{"compound": "WMoO6", "space_group": "Pmm2", "system": "+1.5% uniaxial strain along [001]", "method": "LDA", "remark": "doubtful: the gap is so narrow that the bands may be crossed or inverted", "theoretical smallest direct gap [eV]": 0.385}